Simulation summary

[rev-vdW-DF2] bare MgO(100), ordered monolayer of the sulfonic acid C4H10O3S (R-SO3H → RSO3* + H*, R = butyl, H* on a surface anion), 4.55 molecules per nm², 2 per cell (remark: this kind of calculation missed its lab check; such tilts were far too large): average angle between the molecular tails and the surface normal = 38.5 deg
[rev-vdW-DF2] bare RuO2(110), ordered monolayer of the phosphonic acid C12H27O3P (R-PO(OH)2 → RPO3H* + H*, R = dodecyl, H* on a surface anion), 5.1 molecules per nm², 2 per cell (remark: this kind of calculation missed its lab check; r2SCAN+rVV10's magnetism here may be an artefact; such tilts were far too large; not every molecule is bonded to the surface; protons moved, so the layer isn't quite the equation's product; without spin, though the layer may be magnetic): average angle between the molecular tails and the surface normal = 25 deg